Calculated properties

SiO2(101) (α-cristobalite, single SiOH: 4.9 nm⁻²), C atom (in C10H10O3Sc; bonded to H, 2 C and Sc; C-C 1.41 to 1.42 Å, C-Sc 2.45 Å; one of 5 alike) of the adsorbed product of the step O-Sc(C5H5)2* + O3 → O-Sc(C5H5)(C5H5O3)* (earlier: ScCp3 binds at O-H and loses Cp as CpH), θ = 0.61 nm⁻² | r2SCAN+rVV10 (remark: the product may have lower forms) | r(C-H) 1.08 Å | Δz above the uppermost heavy atom of the adsorbate-free surface 2.6 Å
(0001)-oriented wurtzite-phase ZnO, surface-hydroxylated to 5.6 bridging OH groups/nm², C atom (in C9H21O3Ti; bonded to H, O and 2 C; C-O 1.43 Å, C-C 1.52 Å) of the adsorbed product of the step O-H* + Ti(OiPr)4 → O-Ti(OiPr)3* + iPrOH, θ = 0.92 nm⁻² | r2SCAN+rVV10 (remark: the slab has an unscreened polarization field; the product may have lower forms) | r(C-H) 1.11 Å | Δz above the uppermost heavy atom of the adsorbate-free surface 1.4 Å
bare Mo(110), C atom (bonded to H, C and 2 Co, and to 3 Mo of the surface) of intact adsorbed dicobalt hexacarbonyl tert-butylacetylene, coverage 0.65 per nm² | r2SCAN+rVV10 (remark: partly dissociated, with a bond stretched by over 18%) | r(C-H) 1.21 Å | C-C bond distance 1.43 Å | min. C-Co bond distance 2.06 Å | longest C-Co bond distance 2.27 Å | minimum adsorbate–substrate bond length d(C–Mo) 2.22 Å | longest C–Mo bond length to the surface 2.55 Å
clean (0001) surface of β-Si3N4, C atom (in C8H12Pt; bonded to H and 2 C, and to Si of the surface) of reacted Pt(MeCp)Me3 (split into C9H15Pt (on N and Si) and H (on N)), θ = 0.67 nm⁻² | r2SCAN+rVV10 (remark: the surface is metastable, as it has a lower form; other products may be lower) | r(C-H) 1.09 Å | lower end of the C–C bond-length range 1.52 Å | largest bonded C–C distance 1.56 Å | C–Si bond length to the surface 1.88 Å | Δz above the uppermost heavy atom of the adsorbate-free surface 1.2 Å
Si(100)-(2×1):F with F–Si–Si–F dimers, C atom (bonded to 3 H and Al; one of 2 alike) of intact adsorbed AlMe2(OiPr), θ = 0.85 nm⁻² | r2SCAN+rVV10 (remark: at best metastable, as a reacted form is lower) | r(C-H) 1.09 Å | r(C-Al) 1.94 Å | Δz above the uppermost heavy atom of the adsorbate-free surface 2.3 Å
bare Ru(0001) slab, C atom (bonded to H, 2 C and Ru, and to Ru of the surface) of intact adsorbed RuCp2, θ = 0.99 nm⁻² | r2SCAN+rVV10 (remark: partly dissociated, with a bond stretched by over 18%) | r(C-H) 1.13 Å | C-C bond distance 1.49 Å | r(C-Ru) 2.40 Å | C–Ru bond length to the surface 2.14 Å | Δz above the uppermost heavy atom of the adsorbate-free surface 2.1 Å
clean Cu2O(111), C atom (bonded to 3 H and Si; one of 3 alike) of intact adsorbed SiMe3Cl, θ = 0.81 nm⁻² | r2SCAN+rVV10 (remark: another termination may be more stable; the surface is metastable, as it has a lower form; includes a rearrangement of the slab; at best metastable, as a reacted form is lower) | r(C-H) 1.09 Å | r(C-Si) 1.85 Å | Δz above the uppermost heavy atom of the adsorbate-free surface 2.4 Å
OH-terminated amorphous Al2O3 (7.2 OH nm⁻²), C atom (bonded to 2 H, C and P) of intact adsorbed BuPO3H2, θ = 0.45 nm⁻² | r2SCAN+rVV10 (remark: one small patch, and a learned potential made the glass; the surface is metastable, as it has a lower form) | r(C-H) 1.09 Å | C-C bond distance 1.54 Å | r(C-P) 1.78 Å | Δz above the uppermost heavy atom of the adsorbate-free surface 2.2 Å
hydroxylated hexagonal La2O3(0001), with 10.0 OH per nm², C atom (in C4H10AlO; bonded to 3 H and Al) of the adsorbed product of the step O-H* + AlMe2(OiPr) → O-AlMe(OiPr)* + CH4, coverage 0.83 per nm² | r2SCAN+rVV10 (remark: one of several forms of this termination; the surface is metastable, as it has a lower form; the product may have lower forms) | r(C-H) 1.10 Å | r(C-Al) 1.97 Å | Δz above the uppermost heavy atom of the adsorbate-free surface 2.3 Å